Simulation summary

Task: estimate the r2SCAN meta-GGA result for pectolite (NaCa₂Si₃O₉H).
Answer: crystallographic density Dx 2.88 g/cm³, energy relative to the most stable decomposition products -21 meV per atom and cohesive energy 5.88 eV/atom
In the lab, NaCa2Si3O9H (P-1) shows a density of 2.86 g/cm³ (pectolite, specific gravity).

Task: estimate the r2SCAN meta-GGA result for the (101̄1) facet of rhombohedral Ir₃Mg₂Si in R3̄m, rhombohedral.
Answer: surface energy 1.76 J/m²

Task: estimate the r²SCAN+D4 result for hexagonal Zr₂PSe₂ in P6₃mc, hexagonal.
Answer: compression modulus 44 GPa

Q: What does BEEF-vdW, on RPBE's structures give for the (0001) surface of La2Pt6Al in P-3m1?
A: The energy of adsorption Ead of hydrogen at the BEEF-vdW level is 0.06 eV.

Q: What does r2SCAN meta-GGA give for monoclinic Co₆Ra₇O₁₉ in C2/m, monoclinic (remark: the magnetic order is undecided)?
A: The max. atomic moment is 0.87 μB, the spontaneous magnetization is 0.00 T and the energy of the lowest non-ferromagnetic order relative to the ferromagnetic state is 0.0 meV per magnetic atom.

Task: estimate the r2SCAN meta-GGA result for cubic Laves phase Co₂Zr.
Answer: compression modulus 165 GPa
Measurements on it find a bulk modulus of 153 GPa.

Q: What does HSE06 hybrid DFT give for hexagonal BaGe₃O₄ in P6̄2c, hexagonal?
A: The computed bandgap energy is 3.07 eV.

Q: What does r2SCAN meta-GGA give for the (103) facet of tetragonal Ga₃MgCa in I4̄m2, tetragonal?
A: The surface energy is 0.87 J/m².

Task: estimate the r2SCAN meta-GGA result for the (0001) facet of trigonal Hf₆CN in P3̄1c, trigonal.
Answer: surface energy 2.26 J/m²

Q: What does r2SCAN meta-GGA give for orthorhombic InNi₂Sm₂ in Cmmm, orthorhombic?
A: The cell volume per atom is 21.2 Å3/atom.

Q: What does r2SCAN meta-GGA give for tetragonal SnAuCu in I4/mmm, tetragonal?
A: The computed bandgap energy is 0.00 eV.

Task: estimate the the study of adsorption in HSE06 (starting from r²SCAN's structures) result for the (112̄2) facet of hexagonal Sn₃Zr₅O in P6₃/mcm, hexagonal.
Answer: energy of hydrogen adsorption with the Heyd–Scuseria–Ernzerhof (HSE06) functional -1.25 eV

Task: estimate the r²SCAN, with faces that a learned potential relaxed and DFT didn't result for La5Mo2O12 in C2/m.
Answer: formation energy of a 5 nm nanoparticle from MLIP-relaxed slabs (no DFT relaxation) -3.127 eV/atom

Task: estimate the r2SCAN meta-GGA result for hexagonal Ga₆Pt₄La in P6̄m2, hexagonal.
Answer: shear modulus 43 GPa and elastic modulus (E) 117 GPa

Task: estimate the r2SCAN meta-GGA result for BaLa2ZnO5 in Pnma.
Answer: crystallographic density Dx 6.55 g/cm³, energy relative to the most stable decomposition products 31 meV per atom and cohesive energy 5.88 eV/atom

Q: What does r2SCAN meta-GGA give for cubic ordered Zr₀.₁₂₅Ti₀.₈₇₅N in Fm3̄m, cubic?
A: The crystallographic density Dx is 5.68 g/cm³, the energy relative to the most stable decomposition products is 33 meV per atom, the cohesive energy is 6.71 eV/atom and the D(EF) is 0.43 per eV per atom.

Task: estimate the r2SCAN meta-GGA result for beta-Li₃PO₄.
Answer: compression modulus 77 GPa

Q: What does r²SCAN+rVV10 give for the (105) facet of tetragonal In₄BiTe₃ in I4/mmm, tetragonal?
A: The surface energy is 0.51 J/m².

Q: What does r2SCAN meta-GGA give for K3BiTe3 in P213?
A: The crystallographic density Dx is 4.14 g/cm³, the energy relative to the most stable decomposition products is -18 meV per atom and the cohesive energy is 2.63 eV/atom.

Task: estimate the r2SCAN meta-GGA result for Ta2Rh5Ge in Pbam.
Answer: specific surface energy of the easiest face in its most favourable termination 1.35 J/m² and work function ϕ of the energetically favoured termination of the easiest-to-form crystal face 4.83 eV

Task: estimate the the study of doping limits (r²SCAN, against HSE06's band edges) result for tetragonal Bi₂ErO₄Cl in P4/mmm, tetragonal.
Answer: n-type dopability limit below the conduction-band minimum (CBM) -0.72 eV and p-type pinning energy relative to the VBM 0.92 eV

Q: What does r2SCAN meta-GGA give for monoclinic IrLaO₄ in P2₁/c, monoclinic?
A: The elongation of the Wulff shape is 1.23, the flatness of the equilibrium crystal shape is 1.18, the area fraction of the dominant facet family in the Wulff shape is 27 %, the average surface energy of the equilibrium crystal shape is 0.953 J/m², the energy of formation for a particle 5 nanometres in size is -1.952 eV/atom and the Wulff shape sphericity Ψ is 0.91.

Task: estimate the HSEsol result for monoclinic GaPb₂Ca₅Br₁₆ in Cm, monoclinic.
Answer: cell volume per atom 34.3 Å3/atom

Q: What does r2SCAN meta-GGA give for the (101) surface of CeAsO in I4/mmm (remark: on (101), N next to Ce, H to As and Ce)?
A: The energy barrier for NH₃ dissociation from the molecularly adsorbed state (r²SCAN) is 1.43 eV, the kinetic barrier to dissociative adsorption of NH₃ gas with the r2SCAN meta-GGA is 0.58 eV and the DFT-r2SCAN transition-state energy for bond cleavage in NH₃ is 0.577 eV.

Q: What does r2SCAN meta-GGA give for monoclinic Ti₂PbO₆ in C2/m, monoclinic?
A: The crystallographic density Dx is 6.10 g/cm³, the energy relative to the most stable decomposition products is 17 meV per atom and the cohesive energy is 5.77 eV/atom.

Q: What does HSE06 hybrid DFT give for tetragonal Cr₂GeO₆ in P4₂/mnm, tetragonal?
A: The computed smallest direct gap is 0.88 eV.

Q: What does r²SCAN+rVV10 give for triclinic RhBi₂₄Sb₇S₄₈ in P1, triclinic?
A: The formation energy per atom is -0.38 eV/atom.

Q: What does r2SCAN meta-GGA give for orthorhombic InLaS₃ in Pnma, orthorhombic?
A: The formation energy per atom is -1.63 eV/atom.

Task: estimate the r2SCAN meta-GGA result for the (111̄) facet of monoclinic Mn₃Ca₈N₈ in C2/m, monoclinic.
Answer: workfunction 2.12 eV

Task: estimate the HSE06 hybrid DFT result for tetragonal Nb₂Ba₃O₇ in I4/mmm, tetragonal.
Answer: max. atomic moment 0.10 μB and spontaneous magnetization 0.03 T

Task: estimate the r2SCAN meta-GGA result for monoclinic HfCeO₄ in C2/c, monoclinic.
Answer: magnetization M 0.00 μ_B/atom

Task: estimate the r2SCAN meta-GGA result for triclinic Pd₂F₅ in P1̄, triclinic.
Answer: compression modulus 61 GPa